Simulation summary

| formula | space group | system | method | remark | formation energy [eV] |
|---|---|---|---|---|---|
| WS2 (tungsten disulfide) | - | neutral antisite sulfur on the tungsten sublattice in a sheet, 36-atom cell, W-rich | DFT-PBE | doubtful: it includes the strain energy of another functional's geometry | 7.69 |
| InGaO3 | R32 | neutral Ga-on-In antisite, 40-atom cell, from the pure elements | PET-OMat-S (machine-learned potential) | - | -0.57 |
| KFeF3 (potassium iron(II) fluoride) | I4/mcm | neutral vacancy on the potassium sublattice, 30-atom cell, from the pure elements | DFT-PBEsol | - | 1.93 |
| AgH (silver hydride) | P3m1 | neutral vacancy on the hydrogen sublattice, 36-atom cell, H-rich | PW91 | doubtful: it includes the strain energy of another functional's geometry | -0.04 |